Simulation summary

Compound & Space group & Case & Theory & Remark & Result \\
\hline
monoclinic In$_2$Ag$_4$Au$_3$(001) slab & C2/m, No. 12 & 8.2 Å thin film & HSEsol+SOC & - & work function φ 4.65 eV \\
TiAl3 & P63/mmc & - & r2SCAN & - & lattice constant a 5.532 angstrom; lattice parameter c 4.711 angstrom \\
tetragonal NiPtCo$_2$Fe$_6$ & P4mm, No. 99 & Al$_{\mathrm{Fe}}$ (next to 8 Fe), 16.7% Al substitution & optPBE-vdW & - & near-Fermi-level density of states (DOS, window half-width ≈ 0.4 eV) 0.877 states/eV per atom; spin polarisation of the electronic states near the Fermi level -47.90 %; total spin moment m$_s$ of the cell 16.33 Bohr magnetons; maximum atom-resolved spin moment 2.758 Bohr magnetons \\
orthorhombic TaSr$_3$N$_3$ & Cmcm, No. 63 & - & HSE06 & doubtful & hole conductivity effective mass (directional harmonic mean) 1.098 m0 \\